Simulation summary

We ran rev-vdW-DF2//r2SCAN+rVV10 on the reaction Si-H* + HfCl4 → Si-HfCl3* + HCl on (0001) face of 4H-SiC with a single hydrogen atom on every outermost silicon (0.98 nm² surface unit cell) (remark: r2SCAN+rVV10 missed its lab check on barriers; on the hexagonally stacked one of this polytype's two terraces) and found that its activation barrier (from the adsorbed state) is 2.72 eV and its transition-state energy (relative to the separated reactants) is 2.42 eV.
When PH<sub>3</sub> surface species on a NiSi<sub>2</sub>(111) slab with silicon termination is calculated with rev-vdW-DF2 (remark: this method missed its lab check on binding energies), the harmonic free energy of adsorption at 10 Pa (200 °C) is 0.74 eV, the harmonic free energy of adsorption at 10 Pa (300 °C) is 0.96 eV and the harmonic free energy of adsorption at 10 Pa (400 °C) is 1.17 eV.
When aqueous [Ta(C2O4)(OH)3(H2O)] (distorted octahedral, singlet, ligand bound by 2 carboxyl O; ligand, in any protonation state: oxalate) is calculated with ωB97M-V/SMD//B3LYP-D4 with no outer waters, the HOMO energy is -10.377 eV, the LUMO energy (may be a diffuse state) is 0.322 eV, the continuum solvation energy is -177.8 kJ/mol and the dipole moment is 14.48 D.
When the point defect N<sub>i</sub> in monoclinic zirconium(IV) oxide (-2 charge state, S = 1/2, symmetry close to C1) is calculated with DD-PBE0 on HSE06 geometries (remark: this charge is never the stable one), the net spin on all the N atoms is 0.74 electrons, the net spin on all the O atoms is 0.28 electrons and the net spin on all the Zr atoms is -0.01 electrons.
We ran r2SCAN+rVV10 on MoO2Cl2 adsorbed on a full inhibitor layer of acetylacetone (enol) (bound by Hacac + OH* → C5H7O2* + H2O; 3.3 per nm²) on amorphous HfO2 with 6.7 OH per nm² (1.19 nm² cell) (remark: one patch of a glass that a learned potential made) and found that its shortest distance from the molecule's O to the surface's H is 2.02 Å, its height of the precursor's Mo above the undisturbed layer's top heavy atom is 0.6 Å and its net Bader charge of the adsorbed molecule is -0.07 e.
We ran PBE0-D3(BJ) on gaseous InCl(OH)2 and found that its In-Cl distance (centre to ligand) is 2.323 Å, its In-O distance (centre to ligand) is 1.962 Å, its intrinsic atomic orbital charge on the central In is 1.30 e and its Bader charge on the central In is 1.77 e.
When an unsupported (110) slab of rutile SnO<sub>2</sub> (space group P42/mnm) containing 4 cation layers (clean film held at +2% biaxial lattice strain) is calculated with r2SCAN+rVV10 (remark: not checked against measurements), the mean bond length in cation layer 1 (counted from the surface, mean of both faces) is 2.075 Å and the mean bond length in cation layer 2 (counted from the surface, mean of both faces) is 2.084 Å.
When the point defect Co<sub>Mg</sub> in magnesium monoxide (each chemical potential set to the energy per atom of the pure element) is calculated with HSE06 (remark: a hybrid suits this metal reservoir poorly; not checked against measurements), the formation energy with Fermi level in mid gap is 2.50 eV, the most stable charge with Fermi level in mid gap is 0.00 e, the formation energy with Fermi level at valence band top (charge +2) is 0.46 eV, the formation energy with Fermi level at valence band top (charge +1) is 0.80 eV, the formation energy with Fermi level at valence band top (charge 0) is 2.50 eV and the formation energy with Fermi level at valence band top (charge -1) is 7.60 eV.
We ran harmonic transition-state theory on r2SCAN+rVV10//rev-vdW-DF2 on the reaction SiCl2SiCl3* → SiCl3* + SiCl2* on Si-terminated C54-TiSi2(111) precovered with 8.8 Si per nm² (1.36 nm² surface supercell) (remark: the same calculation in rev-vdW-DF2 missed its lab check on clean surfaces' barriers; the barrier may be too high, as the path starts above the reactants' lowest state) and found that its log10 of the forward rate constant in s⁻¹ (200 °C) is 0.7, its log10 of the forward rate constant in s⁻¹ (300 °C) is 2.9, its log10 of the forward rate constant in s⁻¹ (400 °C) is 4.3 and its log10 of the backward rate constant in s⁻¹ (300 °C, per site at unit coverages) is -0.2.
We ran PBE0-D3(BJ) on gaseous ZnH(iBu) and found that its dipole moment is 0.91 D, its HOMO energy is -7.07 eV, its calculated HOMO-LUMO gap is 6.64 eV, its zero-point energy is 333.8 kJ/mol, its standard entropy at 298 K is 351 J/(mol K) and its harmonic wavenumber of the strongest infrared band is 1922 cm-1.
We ran r2SCAN+rVV10 on tetrakis(ethylmethylamido)hafnium adsorbed on a full inhibitor layer of trimethoxy(propyl)silane (bound by Si(nPr)(OMe)3 → SiC5H13O2* + CH2O* + ½ H2; 2.0 per nm²), less one molecule per cell, on bare W(110) (1.48 nm² cell) (remark: the reference layer relaxed to a lower form) and found that its shortest distance from the molecule's H to the surface's W is 2.24 Å, its height of the precursor's Hf above the undisturbed layer's top heavy atom is 0.7 Å and its net Bader charge of the adsorbed molecule is -0.03 e.
We ran r2SCAN on an In atom (bonded to 4 O and 1 H; to 5 O without the defect; 1.97 Å from the defect) at interstitial H (charge -1; as H on metal; nearest metals In at 1.8 Å, In at 2.0 Å, Ga at 2.4 Å, In at 2.9 Å and In at 3.5 Å) in amorphous In-Ga oxide (In:Ga = 3:1) (remark: such values missed their lab check, which had only other elements; a learned potential made the glass; usually not the lowest form at this charge; includes a lasting rearrangement of the glass) and found that its quadrupole coupling C_Q of ¹¹⁵In is 362 MHz and its field-gradient asymmetry η is 0.26.
When a surface O atom (bonded to Si, and to C of the adsorbate; 2.2 Å below the adsorbate-free surface's top heavy atom) beside reacted MeCHO (inserted into a surface Si-O bond) on SiO<sub>2</sub> (amorphous, 4.1 surface OH per nm²) (adsorbed at an areal density of 0.69/nm²) is calculated with r2SCAN on r2SCAN+rVV10 geometries (remark: one small patch, and a learned potential made the glass; the surface is metastable, as it has a lower form; other products may be lower), the Bader charge of O (ground state) is -1.41 e and the Bader charge of O (with the core hole, counting its charge) is -0.79 e.
When interstitial P in wurtzite AlN (P63mc) is calculated with HSE06 (remark: a lower state may be missing; this method missed its lab check on levels), the zero phonon line (electron capture at charge +1) is 3.01 eV, the relaxation energy (electron capture at charge +1) is 3.06 eV, the mean phonon energy (electron capture at charge +1) is 40 meV, the lower bound on the Huang Rhys factor (electron capture at charge +1) is 76.8 and the classical barrier to nonradiative capture (electron capture at charge +1) is 0.00 eV.
We ran r2SCAN-D4//ωB97X-D3(BJ) on the gas-phase dissociative electron attachment e⁻ + SiH3Me → SiH3⁻ + CH3 (remark: not checked against measurements) and found that its thermochemical threshold energy at 0 K is 2.18 eV.
We ran r2SCAN on an O atom (bonded to 4 In; 3.95 Å from the defect) at an O vacancy holding one H (charge +1; as H on metal; the missing O was bonded to 4 In; nearest metals In at 2.0 Å, In at 2.5 Å, In at 2.6 Å, In at 3.0 Å and In at 3.7 Å) in amorphous In<sub>2</sub>O<sub>3</sub> (remark: such values missed their lab check; a learned potential made the glass; the sign means little, as η is near 1) and found that its quadrupole coupling C_Q of ¹⁷O is -1.93 MHz and its field-gradient asymmetry η is 0.97.